According to a mean-field microkinetic model on RPBE//rev-vdW-DF2 (worse than guessing on published processes), Cu-on-Cu(111) thermal ALD, [Cu(Me-amd)]2 pulse then N2O pulse (doses: 10 Pa for 2 s then 100 Pa for 10 s, with 5 s purges, Me-amd: N,N'-dimethylacetamidinate) (remark: this model missed its lab check; the precursor already loosens a ligand as it lands; the model has no sink for the precursor's carbon, so any that stays limits growth; saturation is unsure, as dense layers rebuild the surface; no growth of Cu; that may be false, as this functional puts deposition too far uphill) has a net Cu growth per cycle (100 °C) of 0.00 atoms/nm², a net Cu growth per cycle (200 °C) of 0.00 atoms/nm², a net Cu growth per cycle (300 °C) of 0.00 atoms/nm² and a net Cu growth per cycle (400 °C) of 0.12 atoms/nm².